compound	symmetry	case	method	calculated minimum direct band gap [eV]	experiment
C8H12	No. 15	-	HISS	7.847	-
ordered Y3Sc0.5In0.5N4	No. 10	-	WC	0.443	-
ordered In0.6Al0.4Sb0.6As0.4	No. 8	at 2 GPa	PBE0	1.596	-
wadsleyite (Mg2SiO4)	Imma	+1.2% biaxial strain in the (001) plane	r2SCAN	5.458	unstrained Mg2SiO4 (forsterite, Pnma): band gap 7.8 eV
Fe3AlInSi3	No. 2	+2% biaxial strain in the (001) plane, other dimensions held	r2SCAN	0.298	-
ordered Mg0.25Cd0.25Zn0.25Hg0.25Se	No. 25	-	r2SCAN	1.027	-
ScGaV2O8	No. 2	-	HSE06	3.579	-
C18H12P4	No. 2	at 1 GPa	HLE17	0.943	-